DFT results

rev-vdW-DF2 run on NbHf2Se6 (space group R-3) finished: density of states within about 0.4 eV of the Fermi level = 0.461 states/eV per atom
r²SCAN run on Pb2GeSi (space group I212121) finished: density of states within about 0.4 eV of the Fermi level = 0.177 states/eV per atom
GGA-PBEsol run on Pd2InHf (space group Cmmm) finished: density of states within about 0.4 eV of the Fermi level = 0.495 states/eV per atom
GGA-PBEsol run on L10 NiPd (space group P4/mmm) (remark: doubtful) finished: density of states within about 0.4 eV of the Fermi level = 1.592 states/eV per atom, spin polarisation near the Fermi level = -48.10 %, highest zone-centre vibration of the computed cell = 229.8 cm⁻¹, largest spin moment on one atom = 0.782 μB
r²SCAN+D3(BJ) run on TaFeTeSe2 (space group Pm) (remark: not the ground state) finished: density of states within about 0.4 eV of the Fermi level = 0.338 states/eV per atom, spin polarisation near the Fermi level = -52.91 %, highest zone-centre vibration of the computed cell = 305.5 cm⁻¹, largest spin moment on one atom = 3.005 μB, energy of mixing from FeTaTe3 and FeTaSe3 in the P21/m structure = 5.500 meV/atom
HSE run on Sn2Ta (space group I4/mcm) finished: density of states within about 0.4 eV of the Fermi level = 0.448 states/eV per atom
r²SCAN run on ZnPd2Ta (space group Fmmm) finished: density of states within about 0.4 eV of the Fermi level = 0.735 states/eV per atom, highest zone-centre vibration of the computed cell = 215.4 cm⁻¹
GGA-PBEsol run on Au3NbTa (space group Cmcm) finished: density of states within about 0.4 eV of the Fermi level = 0.687 states/eV per atom, shear modulus (Hill average) = 60.81 GPa, Young's modulus (Hill average) = 165.4 GPa, highest zone-centre vibration of the computed cell = 198.5 cm⁻¹, energy of mixing from Nb2Au3 and Ta2Au3 in the I4/mmm structure = -1.832 meV/atom, Poisson's ratio (Hill average) = 0.360
TASK run on In3Nb2HfTi6 (space group Cmmm), (001) plane strained biaxially by +2.4%, remaining dimensions unchanged finished: density of states within about 0.4 eV of the Fermi level = 0.995 states/eV per atom
optB88-vdW run on Mo2Ti2S5Se3 (space group P3m1), applied [11-20]–[1-100] shear of +1.12% finished: density of states within about 0.4 eV of the Fermi level = 0.289 states/eV per atom
r²SCAN+D3(BJ) run on Ta3ZrSiGe3Te4 (space group Cm) finished: density of states within about 0.4 eV of the Fermi level = 0.378 states/eV per atom, highest zone-centre vibration of the computed cell = 355.3 cm⁻¹, energy of mixing from ZrTa3Si4Te4 and ZrTa3Ge4Te4 in the I4mm structure = 1.978 meV/atom
OFR2 run on Si6GeCSn4 (space group C2), +2.4% (001) biaxial strain finished: density of states within about 0.4 eV of the Fermi level = 0.140 states/eV per atom
r²SCAN+SOC run on Zn2Ru3Si (space group P2/m) finished: density of states within about 0.4 eV of the Fermi level = 0.898 states/eV per atom
rVV10 run on Ba2MgCdAu4Zn2 (space group C222) finished: density of states within about 0.4 eV of the Fermi level = 0.450 states/eV per atom
GGA-PBEsol run on Ta3Se (space group Pm-3n) finished: density of states within about 0.4 eV of the Fermi level = 0.513 states/eV per atom
vdW-DF3-opt2 run on Ru2CaSrSiGe (space group P4mm) finished: density of states within about 0.4 eV of the Fermi level = 0.456 states/eV per atom, energy of mixing from SrCaRu2Ge2 and SrCaRu2Si2 in the P4mm structure = -4.517 meV/atom
HSE run on Pd2Au3Ni3 (space group C222) finished: density of states within about 0.4 eV of the Fermi level = 0.253 states/eV per atom, spin polarisation near the Fermi level = -8.39 %, highest zone-centre vibration of the computed cell = 199.3 cm⁻¹, largest spin moment on one atom = 1.031 μB
SCAN run on GaAlBa6O10 (space group I-42m) finished: density of states within about 0.4 eV of the Fermi level = 0.898 states/eV per atom
LDA+SOC run on VTa (space group P4/nmm), 2/2 superlattice finished: density of states within about 0.4 eV of the Fermi level = 1.451 states/eV per atom
sX-LDA run on A15 Mo3Ge (space group Pm-3n) finished: density of states within about 0.4 eV of the Fermi level = 0.429 states/eV per atom
BEEF-vdW run on ZnBa (space group Pm-3m) finished: density of states within about 0.4 eV of the Fermi level = 0.887 states/eV per atom
DFT-LDA run on B1 ZrC finished: density of states within about 0.4 eV of the Fermi level = 0.160 states/eV per atom
HISS+SOC run on AuCuSn (space group Imm2) finished: density of states within about 0.4 eV of the Fermi level = 0.233 states/eV per atom
r²SCAN run on TiSb2Rh9 (space group P-3m1), at the lattice parameters of TiV2Rh9 finished: density of states within about 0.4 eV of the Fermi level = 0.588 states/eV per atom
AM05 run on BiRhNb (space group F-43m) finished: density of states within about 0.4 eV of the Fermi level = 1.236 states/eV per atom, largest spin moment on one atom = 0.000 μB
r²SCAN+D3(BJ) run on KHg2-type Al2Sr finished: density of states within about 0.4 eV of the Fermi level = 0.276 states/eV per atom
DFT-LDA run on Rh9Ta2Zr (space group P-3m1), +1% strain applied along the [11-20] axis finished: density of states within about 0.4 eV of the Fermi level = 0.723 states/eV per atom
HISS run on In3AlAg4Sc4 (space group Imm2) finished: density of states within about 0.4 eV of the Fermi level = 0.483 states/eV per atom, energy of mixing from ScAgIn and ScAgAl in the P-6m2 structure = 2.594 meV/atom
DFT-LDA run on IrAuSn4 (space group P4/mmm) finished: density of states within about 0.4 eV of the Fermi level = 0.443 states/eV per atom
r²SCAN+rVV10 run on Al6Zn3ZrHf2 (space group C2/m) finished: density of states within about 0.4 eV of the Fermi level = 0.248 states/eV per atom, energy of mixing from HfZnAl2 and ZrZnAl2 in the P4/mmm structure = 0.123 meV/atom
r²SCAN run on Ti2C (space group Fd-3m) finished: density of states within about 0.4 eV of the Fermi level = 0.495 states/eV per atom
r²SCAN+D3(BJ) run on CdBa4 (space group P-1) finished: density of states within about 0.4 eV of the Fermi level = 1.183 states/eV per atom